Formula; Space group; System; experiment; Functional; Remark; Result
Föppl-structure LiO; -; started as P63/mmc; formation enthalpy -151.2 kcal/mol for Li2O2 (298 K); RPA@r²SCAN; -; enthalpy of formation -1.60 eV/atom
SmSc2O4Cl; #123; -; -; SevenNet-l3i5 (machine-learned potential); -; cell volume per atom 15.6 Å³ per atom
C6H12N2Te4; #2; -; -; r²SCAN+rVV10; doubtful: it includes the strain energy of another functional's geometry; enthalpy of formation 0.03 eV/atom
BaTiSe3; I4/mcm; -; -; PET-MAD-S 1.6 (machine-learned potential); without LO-TO splitting; highest-frequency Γ mode without LO–TO splitting 250 1/cm
ZrS3 (zirconium sulfide); #63; +0.5% uniaxial strain along [001]; unstrained ZrS3 (P21/m): density 3.82 g/cm³; HSE06+D3; -; "cell length a 5.115 Å; unit-cell edge length b 18.50 Å; cell length c 3.639 Å; density 3.615 g/cc; mean nearest-neighbour distance 2.324 Å; shortest center-to-vertex distance in the Zr coordination polyhedron 2.599 Å"
intermetallic LaNiRuSn2; #129; -; -; PET-OMat-S (machine-learned potential); -; "elastic stiffness coefficient c44 25.07 GPa; νH 0.355; polycrystalline P-wave velocity 4.092 km s⁻¹; polycrystalline transverse sound velocity 1.941 km s⁻¹; elastic Debye temperature θD 234.4 K"
Zn2SeTe; #8; on the lattice of Mn2SeTe; -; DFT (r2SCAN); -; "mean nearest-neighbour distance 2.576 Å; mean Zn-site bond distance (CN = 4) 2.632 Å"
intermetallic Au3CuIn2; #156; -; -; optB88-vdW; doubtful: it includes the strain energy of another functional's geometry; enthalpy of formation 0.09 eV/atom
intermetallic NbZn2In; #123; -; -; MS-B86bl; -; calculated energy band gap 0.00 eV
Al2B6N5P3; P3m1; -1% uniaxial strain along [1-100]; -; r²SCAN0; -; calculated energy band gap 1.64 eV
Pb3S2Te; P-3m1; P-3m1 order with 17% unlike pairs; -; DFT (r2SCAN); -; E − E(P-3m1 order, 33% unlike pairs) 0.848 meV per atom
YCuO3 (yttrium copper oxide); #167; -; -; SevenNet-l3i5 (machine-learned potential); -; enthalpy of formation -1.96 eV/atom